Task: estimate the r2SCAN with HSE06 band edges result for the point defect V_Sb in rhodium diantimonide (RhSb2) (P2_1/c) (4e site, x = 0.35, y = 0.64, z = 0.13, in the growth limit that most favours the defect) (remark: further charges may be stable).
Answer: defect formation energy E^f for a mid-gap Fermi level 2.35 eV

Task: estimate the r2SCAN with HSE06 band edges result for the point defect S_P in LiBeP (P4/nmm) (in the growth regime where the defect forms most readily).
Answer: defect formation energy E^f for a mid-gap Fermi level 0.93 eV